Computed values

Calculations on trigonal Cd₂HgZn₃Te₆ (#156) with PET-OMat-S (machine-learned potential) yield a C44 of 14.41 GPa, a Poisson's ratio (Voigt–Reuss–Hill average) of 0.310, a vL (polycrystal) of 3.167 km s⁻¹, a transverse acoustic velocity vT in polycrystalline form of 1.663 km s⁻¹ and a ΘD (elastic) of 172.7 K.
Calculations on tetragonal GeTe₃ (#123) with SevenNet-0 (machine-learned potential) yield a C44 of 5.14 GPa and a Poisson's ratio (Voigt–Reuss–Hill average) of 0.353.
Calculations on tetragonal AuAgSn (#129) with PET-OMAD-S (machine-learned potential) yield a C44 of 18.39 GPa and a Poisson's ratio (Voigt–Reuss–Hill average) of 0.444.
With SevenNet-l3i5 (machine-learned potential), we obtain for MgZn7S2O6 (P3m1) a C44 of 32.51 GPa, a frequency of the highest optical mode at Γ in the computed cell of 486.8 cm^-1, a mixing enthalpy with respect to P3m1 MgZn₇O₈ and P3m1 MgZn₇S₈ of 52.59 meV/atom, a Poisson's ratio (Voigt–Reuss–Hill average) of 0.354, a vL (polycrystal) of 5.575 km s⁻¹ and a transverse acoustic velocity vT in polycrystalline form of 2.651 km s⁻¹.
Calculations on tetragonal Ir₅Pt (#123) with SevenNet-l3i5 (machine-learned potential) yield a C44 of 119.7 GPa, a Poisson's ratio (Voigt–Reuss–Hill average) of 0.359, a vL (polycrystal) of 4.578 km s⁻¹, a transverse acoustic velocity vT in polycrystalline form of 2.147 km s⁻¹ and a ΘD (elastic) of 293.0 K.
With MACE-MPA-0 (machine-learned potential), we obtain for tetragonal LiBaSH (#129) a C44 of 1.91 GPa and a Poisson's ratio (Voigt–Reuss–Hill average) of 0.343.
With LDA, we obtain for tetragonal GaB₂As₂Sb (#119) a C44 of 88.73 GPa, a Poisson's ratio (Voigt–Reuss–Hill average) of 0.211, an empirical Vickers hardness estimate of 11.39 GPa, a vL (polycrystal) of 5.985 km s⁻¹, a transverse acoustic velocity vT in polycrystalline form of 3.623 km s⁻¹ and a ΘD (elastic) of 459.3 K.
Calculations on trigonal MgHgTe₂ (#156) with LDA+SOC yield a C44 of 10.64 GPa, a Poisson's ratio (Voigt–Reuss–Hill average) of 0.361, a vL (polycrystal) of 3.132 km s⁻¹, a transverse acoustic velocity vT in polycrystalline form of 1.459 km s⁻¹ and a ΘD (elastic) of 153.0 K.
Calculations on tetragonal HfZrGe₂ (#123) with PET-OMAD-S (machine-learned potential) yield a C44 of 27.90 GPa, a Poisson's ratio (Voigt–Reuss–Hill average) of 0.296, a vL (polycrystal) of 4.629 km s⁻¹, a transverse acoustic velocity vT in polycrystalline form of 2.491 km s⁻¹ and a ΘD (elastic) of 307.4 K.
With PET-OMat-S (machine-learned potential), we obtain for trigonal CoAu₂AgIn (#156) a C44 of 24.09 GPa, a Poisson's ratio (Voigt–Reuss–Hill average) of 0.418, a vL (polycrystal) of 3.064 km s⁻¹, a transverse acoustic velocity vT in polycrystalline form of 1.150 km s⁻¹ and a ΘD (elastic) of 145.4 K.
With PBEsol, we obtain for tetragonal Na₂KPS₄ (#121) a C44 of 9.50 GPa.
With PET-MAD-S 1.6 (machine-learned potential), we obtain for trigonal Ta₄W₂Ti₃ (#164) a C44 of 30.29 GPa, a Poisson's ratio (Voigt–Reuss–Hill average) of 0.389, a vL (polycrystal) of 3.718 km s⁻¹, a transverse acoustic velocity vT in polycrystalline form of 1.585 km s⁻¹ and a ΘD (elastic) of 206.7 K.
With SevenNet-l3i5+D3(BJ) (machine-learned potential), we obtain for trigonal NaAgTiF₆ (#149) a C44 of 10.26 GPa, a Poisson's ratio (Voigt–Reuss–Hill average) of 0.347, a vL (polycrystal) of 3.542 km s⁻¹, a transverse acoustic velocity vT in polycrystalline form of 1.713 km s⁻¹ and a ΘD (elastic) of 233.8 K.
With PET-OMat-S (machine-learned potential), we obtain for tetragonal La₅Te (#123) a C44 of 22.87 GPa, a Poisson's ratio (Voigt–Reuss–Hill average) of 0.277, a vL (polycrystal) of 2.825 km s⁻¹, a transverse acoustic velocity vT in polycrystalline form of 1.570 km s⁻¹ and a ΘD (elastic) of 158.1 K.
With PET-OMAD-S (machine-learned potential), we obtain for rhombohedral BaCaSe₂ (#166) a C44 of 34.47 GPa, a Poisson's ratio (Voigt–Reuss–Hill average) of 0.253, a vL (polycrystal) of 4.077 km s⁻¹, a transverse acoustic velocity vT in polycrystalline form of 2.344 km s⁻¹ and a ΘD (elastic) of 249.3 K.
With MACE-MPA-0 (machine-learned potential), we obtain for hexagonal CaYPd₄Zn₂ (#187) a C44 of 27.80 GPa, a Poisson's ratio (Voigt–Reuss–Hill average) of 0.306, a vL (polycrystal) of 3.799 km s⁻¹, a transverse acoustic velocity vT in polycrystalline form of 2.007 km s⁻¹ and a ΘD (elastic) of 248.5 K.
With SevenNet-l3i5 (machine-learned potential), we obtain for hexagonal LuHfN (#187) a C44 of 14.48 GPa, a Poisson's ratio (Voigt–Reuss–Hill average) of 0.378, a vL (polycrystal) of 3.501 km s⁻¹, a transverse acoustic velocity vT in polycrystalline form of 1.548 km s⁻¹ and a ΘD (elastic) of 202.6 K.
Calculations on tetragonal TaCo₂Al (#123) with PET-OMAD-S (machine-learned potential) yield a C44 of 96.47 GPa, a Poisson's ratio (Voigt–Reuss–Hill average) of 0.311, a vL (polycrystal) of 5.393 km s⁻¹, a transverse acoustic velocity vT in polycrystalline form of 2.825 km s⁻¹ and a ΘD (elastic) of 405.7 K.
With MACE-MPA-0 (machine-learned potential), we obtain for tetragonal Ca₃Pd₂Au (#123) a C44 of 24.14 GPa, a Poisson's ratio (Voigt–Reuss–Hill average) of 0.317, a vL (polycrystal) of 3.559 km s⁻¹, a transverse acoustic velocity vT in polycrystalline form of 1.841 km s⁻¹ and a ΘD (elastic) of 216.9 K.
With PET-OMat-S (machine-learned potential), we obtain for trigonal HfPdTe₄ (#164) a C44 of 7.99 GPa, a Poisson's ratio (Voigt–Reuss–Hill average) of 0.268, a vL (polycrystal) of 2.307 km s⁻¹, a transverse acoustic velocity vT in polycrystalline form of 1.300 km s⁻¹ and a ΘD (elastic) of 140.1 K.
Calculations on cubic Ir₂Si (#225) with PBEsol yield a C44 of 44.50 GPa, a Poisson's ratio (Voigt–Reuss–Hill average) of 0.377, a vL (polycrystal) of 4.897 km s⁻¹, a transverse acoustic velocity vT in polycrystalline form of 2.175 km s⁻¹ and a ΘD (elastic) of 299.0 K.
Calculations on tetragonal HfSnSe (#129) with PBEsol yield a C44 of 41.43 GPa, a Poisson's ratio (Voigt–Reuss–Hill average) of 0.280, a vL (polycrystal) of 4.298 km s⁻¹, a transverse acoustic velocity vT in polycrystalline form of 2.375 km s⁻¹ and a ΘD (elastic) of 285.5 K.
With PET-OMAD-S (machine-learned potential), we obtain for NaGaAsH (P3m1) a C44 of 19.08 GPa, a Poisson's ratio (Voigt–Reuss–Hill average) of 0.205, a vL (polycrystal) of 4.191 km s⁻¹, a transverse acoustic velocity vT in polycrystalline form of 2.553 km s⁻¹ and a ΘD (elastic) of 317.7 K.
With PET-OMAD-S (machine-learned potential), we obtain for tetragonal GaAl₂P₂As (#119) a C44 of 52.34 GPa, a Poisson's ratio (Voigt–Reuss–Hill average) of 0.274, an empirical Vickers hardness estimate of 6.104 GPa, a vL (polycrystal) of 6.173 km s⁻¹, a transverse acoustic velocity vT in polycrystalline form of 3.442 km s⁻¹ and a ΘD (elastic) of 412.7 K.
Calculations on CoNi5 (P4/mmm) with MACE-MPA-0 (machine-learned potential) yield a C44 of 138.5 GPa, a Poisson's ratio (Voigt–Reuss–Hill average) of 0.300, a vL (polycrystal) of 6.287 km s⁻¹, a transverse acoustic velocity vT in polycrystalline form of 3.363 km s⁻¹ and a ΘD (elastic) of 503.8 K.
With PET-OMat-S (machine-learned potential), we obtain for hexagonal Ba₂AuCuP₂ (#187) a C44 of 29.85 GPa, a Poisson's ratio (Voigt–Reuss–Hill average) of 0.278, a vL (polycrystal) of 3.901 km s⁻¹, a transverse acoustic velocity vT in polycrystalline form of 2.163 km s⁻¹ and a ΘD (elastic) of 244.5 K.
With PET-OMAD-S+D3(BJ) (machine-learned potential), we obtain for Cd3Mg2STe4 (R3m) a C44 of 9.96 GPa, a Poisson's ratio (Voigt–Reuss–Hill average) of 0.375, a vL (polycrystal) of 3.450 km s⁻¹, a transverse acoustic velocity vT in polycrystalline form of 1.544 km s⁻¹ and a ΘD (elastic) of 165.9 K.
Calculations on tetragonal Y₃Ru₂Pt (#123) with PET-OMat-S (machine-learned potential) yield a C44 of 34.94 GPa, a Poisson's ratio (Voigt–Reuss–Hill average) of 0.336, a vL (polycrystal) of 4.262 km s⁻¹, a transverse acoustic velocity vT in polycrystalline form of 2.118 km s⁻¹ and a ΘD (elastic) of 259.7 K.
Calculations on rhombohedral In₃Ga₄As₇ (#160) with PBEsol yield a C44 of 29.80 GPa, a Poisson's ratio (Voigt–Reuss–Hill average) of 0.271, an empirical Vickers hardness estimate of 5.006 GPa, a vL (polycrystal) of 4.406 km s⁻¹, a transverse acoustic velocity vT in polycrystalline form of 2.468 km s⁻¹ and a ΘD (elastic) of 279.6 K.
With PBEsol, we obtain for tetragonal AgHg₂InSe₄ (#121) a C44 of 21.27 GPa, a Poisson's ratio (Voigt–Reuss–Hill average) of 0.375, a vL (polycrystal) of 3.218 km s⁻¹, a transverse acoustic velocity vT in polycrystalline form of 1.439 km s⁻¹ and a ΘD (elastic) of 159.0 K.
Calculations on rhombohedral ZnIn₄P₄Se (#160) with PET-OMat-S (machine-learned potential) yield a C44 of 25.26 GPa, a Poisson's ratio (Voigt–Reuss–Hill average) of 0.281, a vL (polycrystal) of 4.527 km s⁻¹, a transverse acoustic velocity vT in polycrystalline form of 2.498 km s⁻¹ and a ΘD (elastic) of 279.8 K.
With SevenNet-l3i5 (machine-learned potential), we obtain for rhombohedral Na₃CdF₆ (#146) a C44 of 17.23 GPa, a Poisson's ratio (Voigt–Reuss–Hill average) of 0.334, a vL (polycrystal) of 4.162 km s⁻¹, a transverse acoustic velocity vT in polycrystalline form of 2.078 km s⁻¹ and a ΘD (elastic) of 282.3 K.